DFT results

According to r2SCAN+rVV10, ZrO₂:Gd (Pca2₁, 6.25% cation-site substitution, 1.56% of O sites vacant for charge balance) (clamped to the polar phase's (001) plane at -2% biaxial strain, in its own lowest orientation, one quasi-random Zr30Gd2O63 cell) has a mean Gd charge state from Bader partitioning, positive for electron loss of 2.21 e, a mean Zr charge state from Bader partitioning, positive for electron loss of 2.68 e and a mean O charge state from Bader partitioning, positive for electron loss of -1.35 e.
At the r2SCAN+rVV10 level, Hf₀.₅Zr₀.₅O₂:Gd (Pca2₁, 6.25% cation-site substitution, 1.56% of O sites vacant for charge balance) ((111) film at -1% biaxial strain, one quasi-random Hf15Zr15Gd2O63 cell) shows a mean Gd charge state from Bader partitioning, positive for electron loss of 2.19 e, a mean Hf charge state from Bader partitioning, positive for electron loss of 2.73 e, a mean Zr charge state from Bader partitioning, positive for electron loss of 2.68 e and a mean O charge state from Bader partitioning, positive for electron loss of -1.36 e.